crystal & space group & case & functional & remark & result \\
\hline
YGaAl6N8 & P-42m & Cu_i^{×} center, relative to the pure elements, supercell of 32 atoms & r2SCAN & - & E_form 5.98 eV \\
MgCo4Ga3 & R-3m & (11-20)-oriented surface, 4.0 Å thin film & HSE06 & doubtful & work function φ 3.89 eV \\
Sc4In4Te3Se5 & Cm & - & HSE06 & - & calculated energy band gap 1.03 eV \\
Ag12Zn3Ga & P4/mmm & V_Ag^{×} center (site 1 of 5), relative to the pure elements, supercell of 32 atoms & r2SCAN & - & E_form 0.63 eV \\